Calculated properties

formula & symmetry & case & method & remark & result & lab value \\
\hline
cubic Y2O3 & Ia-3, No. 206 & N–Hf defect pair (N_O–Hf_Y), most stable configuration of each charge state & DD-r2SCAN & its two charges lie on unlike sites or axes; not checked against measurements & (0/+) donor level above the valence band 2.88 eV; pressure coefficient of the (+1/0) charge transition level with respect to the valence band edge -4 meV/GPa; pressure coefficient of the depth of the (+1/0) charge transition level below the conduction band edge 33 meV/GPa & - \\
c-BN & - & C–Be defect pair (C_N–Be_B), most stable configuration of each charge state & DFT (r2SCAN) & not checked against measurements & (−/0) acceptor level above the valence band 0.90 eV; pressure coefficient of the (0/-1) charge transition level with respect to the valence band edge 0 meV/GPa; pressure coefficient of the depth of the (0/-1) charge transition level below the conduction band edge 4 meV/GPa & - \\
4H-SiC & P6_3mc, No. 186 & C–B defect pair (C_i–B_Si), most stable configuration of each charge state & hybrid DFT (HSE06) & its two charges lie on unlike sites or axes; not checked against measurements & (0/+) donor level above the valence band 1.74 eV; pressure coefficient of the (+1/0) charge transition level with respect to the valence band edge 4 meV/GPa; pressure coefficient of the depth of the (+1/0) charge transition level below the conduction band edge -2 meV/GPa & - \\
Ga1 In1 O4 Zn1 & P2/m, No. 10 & vacancy–W defect pair (V_Zn–W_In), cation-ordered model, 6-fold O-coordinated In site, mean neighbour distance 2.19 Å, spin moment 1 μB at charge +2 and 0 μB at charge +1 & DD-r2SCAN & - & (+/2+) double donor level above the valence band 1.07 eV; (+/2+) double donor level below the conduction band 3.01 eV & - \\
Al8SbAs7 & F-43m & Pb on Al's site, an ordered alloy, on the 16e site with 4 As neighbours at a mean 2.48 Å & hybrid DFT (HSE06) & spin-orbit coupling matters here, and is left out; this method missed its lab check & (0/+) donor level above the valence band 1.20 eV; (0/+) donor level below the conduction band 0.46 eV & - \\
argutite (GeO2) & - & W substitutional on Ge (W_Ge), spin state with total moment 1 μB for defect charge +1 and 2 μB for defect charge 0 & hybrid DFT (HSE06) & - & (0/+) donor level above the valence band 3.37 eV; (0/+) donor level below the conduction band 0.40 eV & - \\
2H-AlN & - & N–Sc defect pair (N_i–Sc_Al), most stable configuration of each charge state & DD-r2SCAN & not checked against measurements & (0/+) donor level above the valence band 2.26 eV; pressure coefficient of the (+1/0) charge transition level with respect to the valence band edge -9 meV/GPa; pressure coefficient of the depth of the (+1/0) charge transition level below the conduction band edge 53 meV/GPa & - \\
ordered Hf0.5Zr0.5O2 & Pc, No. 7 & C substitutional on O (C_O), O position, neighbour shell 2 Hf + 2 Zr averaging 2.19 Å, spin moment 1 μB at q = +5, 0 μB at q = +4 & HISS & it has rearranged away from the named sites; one charge is never the lowest (negative U); an unsure charge correction; a lower structure may be missing; this method missed its lab check & (4+/5+) transition level above the valence band 2.31 eV; (4+/5+) transition level below the conduction band 4.19 eV & - \\
ordered In0.5Al0.5P & P-4m2, No. 115 & interstitial Cl atom (Cl_i) & hybrid DFT (HSE06) & a lower state may be missing; a charge may not be stable; this method missed its lab check & (0/+) donor level above the valence band 1.28 eV; (0/+) donor level below the conduction band 0.99 eV; (−/0) acceptor level above the valence band 1.36 eV; (−/0) acceptor level below the conduction band 0.90 eV & - \\
Au_i in a-SiN:H ([H] = 20 at.%) & - & averaged over cells with only the lowest-energy site of each counted & HSE06 on r2SCAN geometries & not checked against measurements; the glass is a bond-switching model; the guest binds to a flaw of the glass in some cells & (+/3+) transition level above the valence band 0.59 eV; (−/+) transition level above the valence band 2.71 eV & - \\
cubic Dy2O3 & - & As substitutional on O (As_O) & DD-RSH-CAM & an unsure finite-size correction; the carriers may be the host's own; a charge may not be stable; the host's gap may be too wide; this method missed its lab check; 4f levels left out & (5+/7+) transition level above the valence band 1.24 eV; (5+/7+) transition level below the conduction band 5.49 eV & - \\
zinc-blende CdTe & F-43m, No. 216 & Ni substitutional on Cd (Ni_Cd), spin state with total moment 2 μB for defect charge 0 and 1 μB for defect charge -1 & hybrid DFT (HSE06) & - & (−/0) acceptor level above the valence band 1.11 eV; (−/0) acceptor level below the conduction band 0.40 eV & CdTe (F-43m): defect level below the conduction band = 0.92 eV (for Ni, deep acceptor, Cd site) \\
extra Ni atom on the surface of free-standing puckered monolayer GeS & - & - & rev-vdW-DF2 & an unsure charge correction; such values missed their lab check & (2−/−) double acceptor level above the valence band 1.62 eV; (2−/−) double acceptor level below the conduction band 0.03 eV; ε(-1/-2) − E_vac -3.53 eV & - \\
zircon-type HfSiO4 & - & Mn substitutional on Hf (Mn_Hf), spin state with total moment 3 μB for defect charge 0 and 4 μB for defect charge -1 & HISS & this method missed its lab check & (−/0) acceptor level above the valence band 1.45 eV; (−/0) acceptor level below the conduction band 6.75 eV & - \\
monoclinic ZrO2 & - & Cu substitutional on Zr (Cu_Zr), spin state with total moment 0 μB for defect charge -1 and 1 μB for defect charge -2 & hybrid DFT (HSE06) & the spin is unsure & (2−/−) double acceptor level above the valence band 1.41 eV; (2−/−) double acceptor level below the conduction band 3.88 eV & - \\
alpha-quartz SiO2 & - & vacancy–F defect pair (V_O–F_O), μ_tot(q = +3) = 0 μB, μ_tot(q = +2) = 1 μB, q = +3 in a metastable atomic configuration & hybrid DFT (HSE06) & one charge is never the lowest (negative U); the pair isn't bound at some charges; an unsure charge correction & (2+/3+) triple donor level above the valence band 1.01 eV; (2+/3+) triple donor level below the conduction band 6.82 eV & - \\
ordered Mg0.25Zn0.75Se & P-43m, No. 215 & Ir substitutional on Zn (Ir_Zn), alloy with ordered site occupancies & r2SCAN with HSE06 band edges & spin-orbit coupling matters here, and is left out; less sure for a partly filled d or f shell; the host's gap may be too narrow & (+/2+) double donor level above the valence band 0.40 eV; (+/2+) double donor level below the conduction band 2.24 eV; (0/+) donor level above the valence band 0.92 eV; (0/+) donor level below the conduction band 1.72 eV; (−/0) acceptor level above the valence band 2.33 eV; (−/0) acceptor level below the conduction band 0.31 eV & - \\
an adatom of Cl on free-standing monolayer WS2 (2H) under 2% biaxial tension & - & - & r2SCAN+rVV10 + spin-orbit coupling & such values missed their lab check & (0/+) donor level above the valence band -0.07 eV; (0/+) donor level below the conduction band 1.49 eV; ε(+1/0) − E_vac -5.86 eV; (−/0) acceptor level above the valence band 0.94 eV; (−/0) acceptor level below the conduction band 0.49 eV; ε(0/-1) − E_vac -4.86 eV & - \\
alpha-GaN & - & vacancy–Al defect pair (V_N–Al_Ga), spin state with total moment 0 μB for defect charge +3 and 1 μB for defect charge +2 & HISS & one charge is never the lowest (negative U); the pair isn't bound at some charges; this method missed its lab check & (2+/3+) triple donor level above the valence band 1.07 eV; (2+/3+) triple donor level below the conduction band 2.99 eV & - \\
α-Al2O3 & R-3c & Mn on Al's site, net spin 3 μB at charge +1 and 4 μB at charge 0 & hybrid DFT (HSE06) & - & (0/+) donor level above the valence band 2.67 eV; (0/+) donor level below the conduction band 5.44 eV & - \\
BiSbTe3 & P2/m & Si on Bi's site, an ordered alloy & r2SCAN+rVV10 with HSE06 band edges & an unsure finite-size correction; spin-orbit coupling matters here, and is left out; a charge may not be stable; this method missed its lab check & (−/+) transition level above the valence band 0.07 eV; (−/+) transition level below the conduction band 0.54 eV & - \\
diamond cubic Si & - & C–In defect pair (C_i–In_Si), spin state with total moment 1 μB for defect charge 0 and 0 μB for defect charge -1 & DD-r2SCAN & - & (−/0) acceptor level above the valence band 0.66 eV; (−/0) acceptor level below the conduction band 0.49 eV & - \\
ordered Mg0.125Zn0.875Se & F-43m, No. 216 & Si substitutional on Se (Si_Se), ordered alloy, 16e site, 4 Zn neighbours at a mean 2.47 Å & G0W0 from r2SCAN + r2SCAN relaxation energies & a charge may not be stable; an unsure finite-size correction; may be too deep; the host's gap may be too narrow; not converged with the cell's size; not checked against measurements & (2+/4+) transition level above the valence band 0.46 eV & - \\
sinoite (Si2N2O) & - & Bi substitutional on Si (Bi_Si), spin state with total moment 1 μB for defect charge 0 and 0 μB for defect charge -1 & DD-r2SCAN & - & (−/0) acceptor level above the valence band 3.34 eV; (−/0) acceptor level below the conduction band 4.71 eV & - \\
zircon-type ZrSiO4 & - & Ca substitutional on Zr (Ca_Zr) & r2SCAN with HSE06 band edges + a polaron self-interaction correction & a charge may not be stable; the host's gap may be too narrow; the carriers probably lie mostly on the host's atoms & (2−/−) double acceptor level above the valence band 1.34 eV; (2−/−) double acceptor level below the conduction band 5.10 eV & - \\
an adatom of Br on free-standing monolayer 2H-MoSe2 & - & - & hybrid DFT (HSE06) & a charge is only barely stable; such values missed their lab check & (0/+) donor level above the valence band 0.08 eV; (0/+) donor level below the conduction band 1.89 eV; ε(+1/0) − E_vac -5.64 eV & - \\
C1 N4 Si2 & Aea2, No. 41 & Mo substitutional on Si (Mo_Si) & DD-RSH-CAM & less sure for a partly filled d or f shell; the carriers may be the host's own; a charge may not be stable & (2−/−) double acceptor level above the valence band 6.11 eV; (2−/−) double acceptor level below the conduction band 1.35 eV; (4−/2−) transition level above the valence band 7.14 eV; (4−/2−) transition level below the conduction band 0.31 eV & - \\
ordered Mg0.75Cd0.25Te & P-43m, No. 215 & B substitutional on Te (B_Te), alloy with ordered site occupancies & r2SCAN+rVV10 with HSE06 band edges & spin-orbit coupling matters here, and is left out; a charge may not be stable; an unsure finite-size correction; the host's gap may be too narrow & (3+/4+) transition level above the valence band 0.01 eV; (3+/4+) transition level below the conduction band 2.74 eV & - \\
ordered Ga0.5Al0.5Sb & P-4m2, No. 115 & interstitial P atom (P_i), alloy with ordered site occupancies & G0W0 from r2SCAN + r2SCAN+rVV10 relaxation energies & a lower state may be missing; spin-orbit coupling matters here, and is left out; a charge may not be stable; not converged with the cell's size; not checked against measurements & (0/+) donor level above the valence band 0.48 eV; (−/0) acceptor level above the valence band 0.52 eV & - \\
cubic diamond (C) & - & vacancy–Mg defect pair (V_C–Mg_C), spin state with total moment 2 μB for defect charge -2 and 1 μB for defect charge -3 & hybrid DFT (HSE06) & an unsure charge correction & (3−/2−) triple acceptor level above the valence band 4.26 eV; (3−/2−) triple acceptor level below the conduction band 1.04 eV & - \\
an adatom of Cl on free-standing monolayer GeSe (puckered) & - & - & hybrid DFT (HSE06) & one charge is never the lowest in HSE06 (negative U); such values missed their lab check & (0/+) donor level above the valence band 0.69 eV; (0/+) donor level below the conduction band 1.22 eV; ε(+1/0) − E_vac -4.43 eV; (−/0) acceptor level above the valence band 0.59 eV; (−/0) acceptor level below the conduction band 1.32 eV; ε(0/-1) − E_vac -4.53 eV & - \\
ordered PbZr0.5Ti0.5O3 & R3m, No. 160 & Co substitutional on Ti (Co_Ti) & DD-RSH-CAM & not converged with the cell's size; less sure for a partly filled d or f shell; this method missed its lab check & (3+/4+) transition level above the valence band 0.38 eV; (3+/4+) transition level below the conduction band 4.03 eV & - \\